Simulation summary

crystal; case; theory; remark; surface work function prior to functionalisation [eV]
bare Al(111) surface; ordered monolayer of the phosphonic acid C6H7O3P (R-PO(OH)2 → RPO3H* + ½ H2, R = phenyl), 3.63 × 10¹⁴ molecules/cm², 1 per cell; optB88-vdW on rev-vdW-DF2 geometries; "not checked against measurements; noisy by about 0.05 eV"; 4.23
bare Ir(111) surface; ordered monolayer of the alcohol C18H38O (R-OH → RO* + ½ H2, R = octadecyl), 4.49 × 10¹⁴ molecules/cm², 2 per cell; BEEF-vdW on rev-vdW-DF2 geometries; not checked against measurements; 5.72
bare CoSi2(111), ending in a Si-Co-Si trilayer; ordered monolayer of the carboxylic acid C9H18O2 (R-COOH → RCOO* + ½ H2, R = octyl), 5.47 molecules per nm², 2 per cell; optB88-vdW on rev-vdW-DF2 geometries; "not checked against measurements; noisy by about 0.05 eV"; 5.31
bare Rh(111); ordered monolayer of the amine C18H39N (R-NH2 → RNH2*, R = octadecyl), 5.36 molecules per nm², 1 per cell; optB88-vdW on rev-vdW-DF2 geometries; "not checked against measurements; noisy by about 0.05 eV"; 5.47
bare WC(0001), ending in W; ordered monolayer of the phosphonic acid C4H11O3P (R-PO(OH)2 → RPO3H* + ½ H2, R = butyl), 3.9 × 10¹⁴ molecules/cm², 2 per cell; optB88-vdW on rev-vdW-DF2 geometries; "not checked against measurements; noisy by about 0.05 eV"; 5.10
clean NiAl(110) surface; ordered monolayer of the phosphonic acid C6H2F5O3P (R-PO(OH)2 → RPO3H* + ½ H2, R = pentafluorophenyl), 3.46 × 10¹⁴ molecules/cm², 2 per cell; optB88-vdW on rev-vdW-DF2 geometries; "not checked against measurements; noisy by about 0.05 eV"; 4.89
bare θ-TaN(0001), ending in Ta; ordered monolayer of the thiol C18H38S (R-SH → RS* + ½ H2, R = octadecyl), 4.48 × 10¹⁴ molecules/cm², 1 per cell; rev-vdW-DF2; not checked against measurements; 5.30
bare Ru(0001); ordered monolayer of the carboxylic acid C12H22O2 (R-COOH → RCOO* + ½ H2, R = undec-10-enyl), 5.29 molecules per nm², 1 per cell; optB88-vdW on rev-vdW-DF2 geometries; "not checked against measurements; noisy by about 0.05 eV"; 5.31
clean β-Mo2N (001) surface; ordered monolayer of the carboxylic acid C19H38O2 (R-COOH → RCOO* + ½ H2, R = octadecyl), 5.54 × 10¹⁴ molecules/cm², 1 per cell; r2SCAN+rVV10 on rev-vdW-DF2 geometries; "not checked against measurements; r2SCAN+rVV10's magnetism here may be an artefact"; 3.81
bare Au(111) surface; ordered monolayer of the amine C8H19N (R-NH2 → RNH2*, R = octyl), 5.49 × 10¹⁴ molecules/cm², 2 per cell; optB88-vdW on rev-vdW-DF2 geometries; "not checked against measurements; noisy by about 0.05 eV; without the herringbone reconstruction"; 5.49
bare Ag(111) surface; ordered monolayer of the amine C10H6F17N (R-NH2 → RNH2*, R = 1H,1H,2H,2H-perfluorodecyl), 2.78 × 10¹⁴ molecules/cm², 1 per cell; optB88-vdW on rev-vdW-DF2 geometries; "not checked against measurements; noisy by about 0.05 eV"; 4.79
bare W(110); ordered monolayer of the carboxylic acid C8H8O2 (R-COOH → RCOO* + ½ H2, R = benzyl), 4.72 molecules per nm², 2 per cell; optB88-vdW on rev-vdW-DF2 geometries; "not checked against measurements; noisy by about 0.05 eV"; 5.06